First-principles data

CC(C)CHCHCC* on Ru(10-15) by rev-vdW-DF2 → q_Bader(ads) -1.84 e, adsorption-induced work function change at a coverage of one adsorbate per 1.35 nm² -0.22 eV, highest adsorbate normal-mode frequency (harmonic approximation) 3020 1/cm
F adatom on the Mo(321) surface with an initial Si areal density of 16.2 nm⁻², 1.11 nm² of surface per periodic cell by rev-vdW-DF2 (remark: the surface itself rearranges) → q_Bader(ads) -0.86 e, work function shift upon adsorption 0.24 eV, highest adsorbate normal-mode frequency (harmonic approximation) 622 1/cm